First-principles data

* O-deficient site (V_O) with 2 H added, close to the a-Al$_{2}$O$_{3}$/a-SiO$_{2}$ interface, a-SiO$_{2}$ side of interface 1, d = 0.5 Å: HSE06 (remark: one site in one model; a metastable level; includes a wider rearrangement of the stack; this method missed its lab check) (-1/-2) charge transition level above the VBM of amorphous Al$_{2}$O$_{3}$ 4.43 eV